(NF4)(HF2) (I-4m2) | the Bethe-Salpeter equation for an X-ray absorption spectrum (on r2SCAN's bands) | σ_abs at the first N K-edge XAS peak (BSE): 30.464 Mb
Li2PtP (P-6m2) | DFT-r2SCAN | ΔHf: -0.80 eV atom⁻¹